Calculated properties

When the Si_Cu + O_i defect complex in copper (space group Fm-3m) (supercell: 108 sites, separation: 1.67 Å, shared host neighbors: none, Cu neighbors of O: 4) is calculated with RPBE on rescaled r2SCAN geometries (remark: not checked against measurements), the binding energy (positive if they attract) is 0.758 eV.